Within DFT (PBEsol), Al5PAs4 (space group I-4m2) is found to have a calculated electronic band gap of 1.32 eV.